Task: estimate the GFN1-xTB (tight binding) result for h-BN in P6₃/mmc (at 1 GPa).
Answer: electron effective mass 0.62 m_e

Q: What does r2SCAN give for Ga₂PAs in P3m1?
A: The electron effective mass is 0.17 m_e.

Q: What does PBE+D3(BJ) give for 3R-MoSSe in R3m?
A: The electron effective mass is 0.59 m_e.

Task: estimate the r2SCAN+rVV10 result for Hf₂Zr₂SnS₁₀ in P-3m1 (+1.5% biaxial strain in the (0001) plane, other dimensions held).
Answer: electron effective mass 0.65 m_e

Q: What does mBJ give for CdSnO₂ in P2₁/m?
A: The electron effective mass is 0.50 m_e.

Q: What does PBE give for MgAl₂HfO₆ in Pmma (Pmma order with 67% unlike pairs)?
A: The electron effective mass is 0.82 m_e.

Task: estimate the rev-vdW-DF2 result for MgSn2GeO4 in Cm (at 2 GPa).
Answer: electron effective mass 1.93 m_e

Task: estimate the AM05 result for SnZnS₂ in R-3m.
Answer: electron effective mass 0.19 m_e

Task: estimate the PBEsol result for GeSSe in Pc.
Answer: electron effective mass 0.63 m_e

Task: estimate the r2SCAN result for Sc₂SnHfO₆ in R-3 (at 3 GPa).
Answer: electron effective mass 0.96 m_e

Q: What does r2SCAN give for HfSiC₂ in P6₃mc?
A: The electron effective mass is 0.36 m_e.

Q: What does PBE give for Cs2SnCdI6 in P4/m (+1.5% biaxial strain in the (100) plane, other dimensions held) (remark: doubtful)?
A: The electron effective mass is 0.35 m_e.